## Ta4FeCu3 in P4/mmm
PBEsol results
second-order elastic constant C33: 265.9 GPa
second-order elastic constant C44: 97.72 GPa
ν_VRH: 0.378
longitudinal sound speed in the polycrystalline material: 4.457 km s⁻¹
transverse acoustic velocity vT in polycrystalline form: 1.977 km s⁻¹
θD from the mean sound velocity: 273.1 K

## AgCuHgZrS4 in I-4, No. 82
HSE06 results
calculated minimum direct band gap: 1.725 eV

## C4H10N2O2 in Pnma, No. 62
HSE06+D3 results
calculated bandgap: 6.2 eV

## CSe2 in P-3m1, No. 164
HSE06 results
density of states N(E) averaged over approximately EF ± 0.2 eV: 0.481 states/eV per atom
mean magnitude of the group velocity on the Fermi surface: 7.452 10⁵ m/s

## Ge2H12B2N2 in P2_1/c, No. 14, at 3 GPa
LDA results
electron band mass: 0.56 m_0

## CaPt2AlSi in P4/nmm, No. 129
r2SCAN results
density of states N(E) averaged over approximately EF ± 0.2 eV: 0.535 states/eV per atom
VRH shear modulus G: 22.49 GPa
Hill-averaged Young's modulus: 63.72 GPa
second-order elastic constant C11: 160.5 GPa
second-order elastic constant C12: 90.02 GPa
second-order elastic constant C13: 117.8 GPa

## YPtSiGe in Cm
AM05 results
density of states N(E) averaged over approximately EF ± 0.4 eV: 0.323 states/eV per atom

## Ba2SrIn2As4 in C2/m, No. 12, +1.6% biaxial strain in the (001) plane
PET-OMat-S (machine-learned potential) results
elastic strain energy: 3.065 meV atom⁻¹
average in-plane stress (tensile positive): 0.958 GPa